First-principles data

formula & symmetry & method & remark & result \\
\hline
Ir2AlMgCa3NaO12 & I4_1/a & DFT (r2SCAN) & - & largest local moment 1.09 Bohr magnetons; saturation magnetisation μ_0M_s 0.00 T \\
Cr2GaGe & P4/mmm & DFT (r2SCAN) & - & largest local moment 3.47 Bohr magnetons; saturation magnetisation μ_0M_s 0.00 T; absolute DOS spin polarization at EF 0.00 % \\
Rh3O6H & Pmn2_1 & DFT (r2SCAN) & the magnetic order is undecided & largest local moment 0.32 Bohr magnetons; saturation magnetisation μ_0M_s 0.24 T; absolute DOS spin polarization at EF 5 %; energy of the lowest non-ferromagnetic order relative to the ferromagnetic state 1 meV per magnetic atom \\
AgFe2Ge & Pmn2_1 & DFT (r2SCAN) & - & largest local moment 2.87 Bohr magnetons; saturation magnetisation μ_0M_s 1.12 T; absolute DOS spin polarization at EF 46 %; energy of the lowest non-ferromagnetic order relative to the ferromagnetic state 15 meV per magnetic atom \\
TiNiB6N6F6 & P312 & r2SCAN+rVV10 & the magnetic order is undecided & largest local moment 1.72 Bohr magnetons; saturation magnetisation μ_0M_s 0.12 T \\
NiPdO3 & R-3 & r2SCAN+U & - & largest local moment 1.65 Bohr magnetons; saturation magnetisation μ_0M_s 0.00 T; energy of the lowest non-ferromagnetic order relative to the ferromagnetic state -5 meV per magnetic atom \\
NiCuCa2N2 & P4_2/mnm & DFT-PBEsol & the magnetic order is undecided & largest local moment 0.55 Bohr magnetons; saturation magnetisation μ_0M_s 0.13 T; absolute DOS spin polarization at EF 74 %; energy of the lowest non-ferromagnetic order relative to the ferromagnetic state 2 meV per magnetic atom \\
NiCuYS4 & Cm & r2SCAN+rVV10 & - & largest local moment 1.26 Bohr magnetons; saturation magnetisation μ_0M_s 0.00 T; absolute DOS spin polarization at EF 97 %; energy of the lowest non-ferromagnetic order relative to the ferromagnetic state -22 meV per magnetic atom \\